DFT results

SnPtSe4, sheet; r2SCAN; electron affinity χ 4.7 eV
In<sub>2</sub>GaP<sub>3</sub> (indium gallium phosphide) [Imm2], +1.6% uniaxial strain along [010]; PBEsol; longest In–neighbour distance in the first coordination sphere 2.555 Å; ⟨ε<sub>⊥</sub>⟩ -0.426 %